Formula, Space group, Theory, Result
Mn2 O4 Tl1, "C2/c, monoclinic", r²SCAN+U, mean atoms-in-molecules (AIM) basin volume for Tl 19.5 Å3; mean atoms-in-molecules (AIM) basin volume for Mn 8.8 Å3; mean atoms-in-molecules (AIM) basin volume for O 13.0 Å3
O4 Pb1 U1, "Pbcm, orthorhombic", DFT-r2SCAN, C11 99.4 GPa; C12 62.2 GPa; C13 50.7 GPa; C22 195 GPa; C23 54.2 GPa; C33 178 GPa
Al1 Au2 Mg1 Sc2 Zn2, "P4̄m2, tetragonal", DFT-r2SCAN, calculated E_gap with SO coupling 0.00 eV
Bi1 La1 Rh4, "F4̄3m, cubic", DFT-r2SCAN, ε2^inter(3 eV) 13; ε2^inter(5 eV) 10
Cs1 P1 S5 Ti1, "P1̄, triclinic", DFT-HSE06, calculated minimum vertical gap between the valence and conduction bands 2.26 eV; calculated E_gap with SO coupling 2.11 eV
La1 Pd1 Sn2, "Cmcm, orthorhombic", DFT-r2SCAN, mean atoms-in-molecules (AIM) basin volume for La 24.7 Å3; mean atoms-in-molecules (AIM) basin volume for Pd 22.8 Å3; mean atoms-in-molecules (AIM) basin volume for Sn 27.0 Å3
Al1 Ca6 N5, "P6₃/mcm, hexagonal", r²SCAN+SOC, valence-band spin splitting Δv 0.00 meV; spin-splitting parameter α of the valence band 0.00 eV Å; magnitude of the conduction-band spin splitting 0.00 meV; coefficient α of the linear-in-k spin splitting in the conduction band 0.00 eV Å
F1 Li1 Mg1 O4 S1, "P1̄, triclinic", DFT-r2SCAN, electron effective mass m* 0.57 m_0
Ba2 S4 V1, "I4/mmm, tetragonal", DFT-HSE06, calculated band gap 0.00 eV
Fe5 W1, "P4/mmm, tetragonal", DFT-r2SCAN, 5d-projected electron count per W site in the occupied bands 5.1; mean energy of the filled tungsten 5d states measured from the Fermi level -2.97 eV; 3d-projected electron count per Fe site in the occupied bands 6.8; mean energy of the filled iron 3d states measured from the Fermi level -2.37 eV
Al3 Ca1, "P6₃/mmc, hexagonal", DFT-r2SCAN, ε2^inter(0.5 eV) 154; ε2^inter(0.75 eV) 76; ε2^inter(1 eV) 55; ε2^inter(1.25 eV) 36; ε2^inter(1.5 eV) 28; ε2^inter(2 eV) 23
Fe1 Li3 Ni3 O8, "P1̄, triclinic", r²SCAN+U, 3d-projected electron count per Ni site in the occupied bands 8.0; occupied Ni 3d band center relative to the valence band maximum -4.05 eV; 3d-projected electron count per Fe site in the occupied bands 5.6; occupied Fe 3d band center relative to the valence band maximum -6.13 eV; 2p-projected electron count per O site in the occupied bands 5.1; occupied O 2p band center relative to the valence band maximum -3.54 eV
Ca1 Cu1 N1, "P4₂/mmc, tetragonal", DFT-r2SCAN, rigidity modulus 53.4 GPa; modulus of elasticity 137 GPa; transverse contraction ratio 0.28; ρ 4.30 g/cm³; bulk modulus 98.7 GPa; elastic anisotropy index Aᵁ 1.1
C₁₁H₁₈O₃S₂, "P2₁, monoclinic", r²SCAN+SOC, valence-band spin splitting Δv 2 meV; magnitude of the conduction-band spin splitting 0.00 meV
NaSr2LaTi4O12, P-42m, DFT-r2SCAN, mean atoms-in-molecules (AIM) basin volume for Na 8.5 Å3; mean atoms-in-molecules (AIM) basin volume for Sr 15.3 Å3; mean atoms-in-molecules (AIM) basin volume for La 17.3 Å3; mean atoms-in-molecules (AIM) basin volume for Ti 6.7 Å3; mean atoms-in-molecules (AIM) basin volume for O 12.7 Å3
monoclinic ZrF₄, -, DFT-r2SCAN, mean atoms-in-molecules (AIM) basin volume for Zr 9.3 Å3; mean atoms-in-molecules (AIM) basin volume for F 12.7 Å3
Ca2 Ge3 Zn1, "P6₃/mmc, hexagonal", DFT-r2SCAN, color coordinate L* 77; redness (a*) -3; b* 1; chroma (C*ab) 3
As1 Co1 O6 V1, "P3̄1c, trigonal", r²SCAN+U, "electron DOS mass mde 1.8 m_0; Nc at 300 K 6.2e+19 per cm³; separation between the lowest conduction band and the next one of the same spin 0.04 eV; hole effective mass mh* 5.2 m_0; m*_DOS,h 9.5 m_0; Nv at 300 K 7.4e+20 per cm³"
Ag3 Cs4 F12 Rb1, "I4/mmm, tetragonal", DFT-r2SCAN, E_f -2.20 eV/atom
Fe1 Ga2 Mn1 Pt2 Ti2, "P4̄m2, tetragonal", DFT-r2SCAN, ε2^inter(0.5 eV) 42; ε2^inter(0.75 eV) 39; ε2^inter(1 eV) 28; ε2^inter(1.25 eV) 28; ε2^inter(1.5 eV) 23; ε2^inter(2 eV) 20
Co4Ni15Ga, P4/mmm, DFT-r2SCAN, ρ 9.18 g/cm³
KNd(SO₄)₂·H₂O, "P2₁/c, monoclinic", DFT-r2SCAN, 3p-projected electron count per S site in the occupied bands 1.2; occupied S 3p band center relative to the valence band maximum -5.90 eV; 2p-projected electron count per O site in the occupied bands 4.9; occupied O 2p band center relative to the valence band maximum -2.72 eV
Au2 Cu1 Pd3, "Cmmm, orthorhombic", DFT-r2SCAN, volume-specific absorption cross-section σ_abs/V of a small sphere in H₂O (400–700 nm) 20 μm²/μm³; volume-specific absorption cross-section σ_abs/V of a small sphere in H₂O (700–1350 nm) 4.8 μm²/μm³
Fe1 La3 Mn1 S7, "P6₃, hexagonal", r²SCAN shifted to the HSE06 gap, long-wavelength refractive index 2.57; optical dielectric constant 6.63; real part of the complex refractive index at 589 nm 2.81; zero-frequency electronic birefringence Δn(0) 0.009; birefringence at a wavelength of 589 nm 0.039; optical absorption edge at 1 μm⁻¹ (direct transitions only) 2.37 eV
AgPtInO4, Imma, r²SCAN+SOC, valence-band spin splitting Δv 0.00 meV; spin-splitting parameter α of the valence band 0.00 eV Å; magnitude of the conduction-band spin splitting 0.00 meV; coefficient α of the linear-in-k spin splitting in the conduction band 0.00 eV Å
Co1 P1 W1, "Pnma, orthorhombic", DFT-r2SCAN, mean atoms-in-molecules (AIM) basin volume for W 13.3 Å3; mean atoms-in-molecules (AIM) basin volume for Co 9.8 Å3; mean atoms-in-molecules (AIM) basin volume for P 12.8 Å3
Zn3In5, Cmmm, DFT-r2SCAN, reflectance (λ = 450 nm) 91 %; reflectance (λ = 550 nm) 91 %; reflectance (λ = 633 nm) 90 %; reflectance (λ = 650 nm) 90 %
Ga3 La3 Rh1 Sn2, "P6̄2m, hexagonal", DFT-r2SCAN, reflection dip wavelength λ_dip 550 nm; R_min at the reflectivity dip 48 %
CsSiTe3, Cc, r²SCAN+rVV10 shifted to the HSE06 gap, RI at 589 nm (vibration direction 3° from a) 2.84; refractive index along the b axis at 589 nm 3.29; n(589 nm) nearly ⊥ ab 4.09
Ag1 B1 O2, "Cc, monoclinic", DFT-r2SCAN, electron effective mass m* 0.85 m_0
Ga1 Mn1 Rh1 Ta1, "F4̄3m, cubic", r²SCAN shifted to the HSE06 gap, long-wavelength refractive index 4.66; optical dielectric constant 21.7; real part of the complex refractive index at 589 nm 5.76; optical absorption edge at 1 μm⁻¹ (direct transitions only) 1.41 eV; calculated offset of the absorption onset above the band gap 0.50 eV; optical absorption edge at 10 μm⁻¹ (direct transitions only) 1.86 eV
P1 Rb1 S5 V1, "C2/m, monoclinic", r²SCAN+rVV10, energy above the ground-state hull 0.0 meV/atom; atomisation energy per atom 4.01 eV/atom; ρ 2.76 g/cm³